DFT results

CsBiBr4 (space group P4/nbm) by HSE06 hybrid DFT => calculated band gap 2.3 eV
Be1 Li1 Sb1 (space group P63mc) by DD-r2SCANH with spin-orbit coupling => calculated band gap 1.2 eV